DFT results

GGA-PBEsol predicts that the band of the Si-O stretch of OH bonded to Si (mixed with the bend of OH bonded to Si; motion of the slab's own bonds; the lower in wavenumber of 2 such; 7 modes per cell) on hydroxylated (101) face of α-cristobalite SiO2 with 4.9 OH nm⁻² present as single silanols (supercell cross-section 1.6 nm²) (remark: not checked against measurements) has an IR intensity per cell from the dynamic dipole normal to the surface of 5.9 km/mol.
GGA-PBEsol predicts that the band of the wag of AsH2 bonded to Si (one mode per cell) at the reacting site after the step AsH3(g) → AsH2* + H* (at the two atoms of one dimer (bare Si and bare Si)) on clean Si(001)-2×1 (2.4 nm² cell) (remark: not checked against measurements; the product may have lower forms; rough, from few k-points) has an I_IR per cell (in-plane, x + y) of 45 km/mol.
GGA-PBEsol predicts that the band of the C-H stretch of CH3 bonded to N (the higher in wavenumber of 2 such; 2 modes per cell) at the reacting site after the step N-H* + SiMe3(NMe2) → N-SiMe2(NMe2)* + CH4 on β-phase Si3N4 (0001) surface with areal densities of 6.0 NH2/nm² and 6.0 NH/nm² (supercell cross-section 1.5 nm²) (remark: not checked against measurements; the product may have lower forms) has an IR intensity per cell from the dynamic dipole normal to the surface of 6.9 km/mol.
GGA-PBEsol predicts that the band of the Si-O stretch of OH bonded to Si (mixed with the motion of the slab's own bonds; 2 modes per cell) at the reacting site before the step O-H* + SiMe3(NMe2) → O-SiMe3* + HNMe2 on (0001) face of 4H-SiC with each surface silicon capped by a single OH group (supercell cross-section 1.0 nm²) (remark: not checked against measurements; an idealized termination; rough, from few k-points) has an I_IR per cell (in-plane, x + y) of 42 km/mol.
rev-vdW-DF2 gives the band of the N-H stretch of weakly hydrogen-bonded NH bonded to three Al (one mode per cell) at the reacting site before the step N-H* + Hf(NEtMe)4 → N-Hf(NEtMe)3* + HNEtMe on AlN(10-10), with one NH2 on each top Al and one H on each top N (0.9 nm² cell) (remark: not checked against measurements) an IR intensity per cell from the dynamic dipole normal to the surface of 18 km/mol.
GGA-PBEsol gives the band of the Ge-H stretch of GeH bonded to three Ge (mixed with the Si-H stretch of SiH bonded to Ge; one mode per cell) at the reacting site after the step SiH3* → SiH* + H2(g) (at two bonded surface atoms (Ge-SiH3 and Ge-H)) on Ge(110) slab with H atoms on the remaining surface sites (supercell cross-section 1.4 nm²) (remark: not checked against measurements; the product may have lower forms) an IR intensity per cell from the dynamic dipole normal to the surface of 5.2 km/mol.
rev-vdW-DF2 predicts that the band of the bend of GeH bonded to three Si (2 modes per cell) at the reacting site after the step Si-H* + MoO2Cl2 → Si-MoO2Cl* + HCl on Si0.5Ge0.5(100)-(2×1) with the single dangling bond of every dimer atom passivated by H (supercell cross-section 1.2 nm²) (remark: not checked against measurements; one random arrangement of the alloy; the product may have lower forms) has an IR intensity per cell from the dynamic dipole normal to the surface of 0.2 km/mol.
rev-vdW-DF2 predicts that the band of the Si-Si stretch of SiH3 bonded to Si (mixed with the motion of the slab's own bonds; one mode per cell) at the reacting site after the step SiH4(g) → SiH3* + H* (at the two atoms of one dimer (bare Si and bare Si)) on clean Si0.25Ge0.75(001)-2×1 (2.5 nm² cell) (remark: not checked against measurements; the product may have lower forms) has an IR intensity per cell from the dynamic dipole normal to the surface of 0.3 km/mol.
r2SCAN+rVV10 gives the band of the rock of CH3 bonded to Si (the 3rd highest in wavenumber of 3 such; one mode per cell) at the reacting site after the step O-H* + SiMe3Cl → O-SiMe3* + HCl on hydroxylated α-Al2O3(0001), with 15.3 bridging OH per nm² (1.4 nm² cell) (remark: not checked against measurements; the product may have lower forms) an IR intensity per cell from the dynamic dipole normal to the surface of 0.2 km/mol.
GGA-PBEsol gives the band of the scissor of SiH2 bonded to two Si (mixed with the scissor of SiH2 bonded to Si; one mode per cell) at the reacting site after the step Si2H6(g) → Si2H5* + H* (at the two atoms of one dimer (bare Si and bare Si)) on clean Si0.75Ge0.25(001)-2×1 (supercell cross-section 2.4 nm²) (remark: not checked against measurements; the product may have lower forms) an IR intensity per cell from the dynamic dipole normal to the surface of 39 km/mol.
GGA-PBEsol predicts that the band of the C-H stretch of CH bonded to two C and Ru (the lower in wavenumber of 2 such; 2 modes per cell) at the reacting site after the step aniline → NHPh* + H* (aniline dissociates at a bond to H) on uncovered (0001) face of ruthenium (supercell cross-section 1.0 nm²) (remark: not checked against measurements; the product may have lower forms) has an IR intensity per cell from the dynamic dipole normal to the surface of 0.1 km/mol.
r2SCAN+rVV10 predicts that the band of the O-H stretch of hydrogen-bonded OH2 bonded to Ga (the 5th highest in wavenumber of 5 such; one mode per cell) on GaN(0001) with Ga on-top site coverages θ(OH) = 0.75 and θ(H2O) = 0.25 (supercell cross-section 1.0 nm²) (remark: not checked against measurements; the slab has an unscreened polarization field) has an IR intensity per cell from the dynamic dipole normal to the surface of 1.4 km/mol.